First-principles data

Ca₄Zn₃HgAs₄ (P1, triclinic) | PBEsol (remark: without LO-TO splitting) | ω_max(Γ): 224 1/cm
PdGeTe (Pmn2₁, orthorhombic) | r2SCAN | electron-phonon coupling parameter: 0.282 | conduction-electron mean free path at 300 K: 10.86 nm